With PET-MAD-S 1.6 (machine-learned potential), we obtain for CuAuZnGeSe₄ (I4̄, #82) a formation energy of -0.33 eV/atom.
Calculations on Rb2LuGaCl6 (R-3) with PET-OMAD-S (machine-learned potential) yield a formation energy of -1.77 eV/atom.